We ran r²SCAN+rVV10 on isolated Pt atom on free-standing monolayer 1H-MoS2 containing a tilt grain boundary of misorientation angle 21.8° made of 5- and 7-membered rings with S-S homoelemental bonds (at its adsorption site) (remark: this method missed its lab check) and found that its atom–sheet distance, measured from the sheet's mid-plane is 1.17 Å. We ran r²SCAN+rVV10 on one Hf atom on free-standing single-layer h-BN with a one-ring hole of six atoms, mono-H-terminated at its 6 rim atoms (transition state for permeation through the layer) and found that its atom–sheet distance, measured from the sheet's mid-plane is 0.57 Å, its electrons lost by Hf according to Bader charge analysis is 1.14 e, its Hirshfeld atomic spin moment, Hf is 1.37 μB, its spin moment of the whole cell (N↑ − N↓) is 2 μB, its minimum Hf–H distance is 1.96 Å and its minimum Hf–N distance is 2.30 Å.